Computed values

- unmodified nickel (111), ordered monolayer of the phosphonic acid C7H9O3P (R-PO(OH)2 → RPO3H* + ½ H2, R = benzyl), 3.85 molecules per nm², 2 per cell: BEEF-vdW on rev-vdW-DF2 geometries (remark: not checked against measurements) reaction energy per molecule (from the uncoated surface and the gas, negative if favourable) -1.13 eV, work function of the uncoated surface 5.28 eV
- unmodified tantalum (110), ordered monolayer of the carboxylic acid C12H25NO2 (R-COOH → RCOO* + ½ H2, R = 11-aminoundecyl), 4.35 molecules per nm², 1 per cell: BEEF-vdW on rev-vdW-DF2 geometries (remark: not checked against measurements; a carboxylate has bent over, and binds through its carbon too) reaction energy per molecule (from the uncoated surface and the gas, negative if favourable) -3.61 eV
- bare tetragonal SrTiO3(001), TiO2-ended, ordered monolayer of the thiol C12H26S (R-SH → RS* + H*, R = dodecyl, H* on a surface anion), 3.3 molecules per nm², 1 per cell: BEEF-vdW on rev-vdW-DF2 geometries (remark: not checked against measurements) reaction energy per molecule (from the uncoated surface and the gas, negative if favourable) -1.62 eV
- unmodified aluminum (111), ordered monolayer of the carboxylic acid C3H6O2 (R-COOH → RCOO* + ½ H2, R = ethyl), 3.63 molecules per nm², 1 per cell: r²SCAN+rVV10 on rev-vdW-DF2 geometries (remark: not checked against measurements; a thicker slab binds a little more weakly) reaction energy per molecule (from the uncoated surface and the gas, negative if favourable) -1.90 eV
- bare RuAl(110), ordered monolayer of the phosphonic acid C6H6F9O3P (R-PO(OH)2 → RPO3H* + ½ H2, R = 1H,1H,2H,2H-perfluorohexyl), 2.28 molecules per nm², 2 per cell: BEEF-vdW on rev-vdW-DF2 geometries (remark: not checked against measurements; r2SCAN+rVV10's magnetism here may be an artefact) reaction energy per molecule (from the uncoated surface and the gas, negative if favourable) -1.92 eV, work function of the uncoated surface 4.92 eV
- unmodified platinum (111), ordered monolayer of C6H6O (R-OH → RO* + ½ H2, R = phenyl), 3.75 molecules per nm², 1 per cell: r²SCAN+rVV10 on rev-vdW-DF2 geometries (remark: not checked against measurements) reaction energy per molecule (from the uncoated surface and the gas, negative if favourable) -0.49 eV, work function of the uncoated surface 5.85 eV
- clean anatase TiO2(101) surface, ordered monolayer of the carboxylic acid C8H8O2 (R-COOH → RCOO* + H*, R = benzyl, H* on a surface anion), 5.17 molecules per nm², 2 per cell: optB88-vdW on rev-vdW-DF2 geometries (remark: not checked against measurements) reaction energy per molecule (from the uncoated surface and the gas, negative if favourable) -1.69 eV